| Compound | Case | Method | Remark | Computed mean energy of the majority-spin Re d level in the gap relative to the VBM [eV] | Computed low-energy edge of the majority-spin rhenium d level in the forbidden gap, referenced to the valence band top [eV] | Computed top of the majority-spin Re d level in the gap above the valence band edge [eV] | Occupancy of the majority-spin in-gap Re d level [%] | Re site-projected fraction of the majority-channel Re d-like gap level [%] |
|---|---|---|---|---|---|---|---|---|
| InGaZnO4 (R3m) with Re on 11.1% of the Ga sites (1.4×10²¹ cm⁻³) | crystal with Ga and Zn in separate layers, periodic array of neutral dopants, at the undoped r2SCAN lattice, site symmetry m, no spin-orbit coupling | LAK on r2SCAN geometries | not checked against measurements; another form is close in energy, and other methods may prefer it | 1.31 | 1.07 | 1.49 | 100 | 64 |